DFT results

AlVC2 (P63mc), (10-10) surface, 8.5 Å film; PBEsol; surface energy: 1.85 J/m²
CdZn$_{3}$S$_{2}$Se$_{2}$ (P3m1), (11$\bar{2}$0) surface, thickness t = 6.0 Å; r²SCAN (remark: doubtful: it includes the strain energy of another functional's geometry); surface energy: 0.39 J/m²
Ni3Zn2Sn2 (C2/m), (001) surface, 14.1 Å film; LDA; surface energy: 1.77 J/m²
RuNiAl$_{3}$ (I4mm), (110) surface, thickness t = 8.7 Å; PET-OMat-S (machine-learned potential); surface energy: 1.61 J/m²
ordered Cd$_{0.5}$Zn$_{0.5}$Se (R3m), (11$\bar{2}$0) surface, thickness t = 8.3 Å; Stillinger-Weber (force field); surface energy: 0.83 J/m²
AuIn (P4/mmm), (110) surface, thickness t = 5.3 Å; PET-OMAD-S (machine-learned potential); surface energy: 0.47 J/m²
marcasite-type CuSe$_{2}$, (010) surface, thickness t = 12.5 Å; PBEsol (remark: doubtful: it includes the strain energy of another functional's geometry); surface energy: 0.35 J/m²
full-Heusler TiFe$_{2}$Sn, (110) surface, thickness t = 6.3 Å; PBE (remark: doubtful: it includes the strain energy of another functional's geometry); surface energy: 2.03 J/m²
LaFeSi (P4/nmm), (100) surface, thickness t = 6.1 Å; r2SCAN+rVV10 (remark: doubtful: it includes the strain energy of another functional's geometry); surface energy: 1.32 J/m²
ilmenite-type LiAsO$_{3}$, (11$\bar{2}$0) surface, thickness t = 4.8 Å; revPBE+D3(BJ) (remark: doubtful: it includes the strain energy of another functional's geometry); surface energy: 1.16 J/m²
Ga$_{2}$NAs (P3m1), (11$\bar{2}$0) surface, thickness t = 3.6 Å; PBE+D3(BJ) (remark: doubtful: it includes the strain energy of another functional's geometry); surface energy: 0.29 J/m²
SiCO$_{4}$ (Cc), (010) surface, thickness t = 11.7 Å; PBE; surface energy: 0.51 J/m²